First-principles data

- GaInAg4 [Cmcm]: r2SCAN+SOC density of states N(E) averaged over approximately EF ± 0.4 eV 0.228 states/eV per atom